Simulation summary

- film of Sb (0001) on fluorite-type CeO₂ (111): r2SCAN+rVV10 (remark: this method failed a lab check: a work of adhesion's change between two substrates) separation work 0.33 J m-2, metal–substrate work of adhesion Wa (not exceeding 2σ_metal) 0.33 J m-2, Young–Dupré contact angle 84 degrees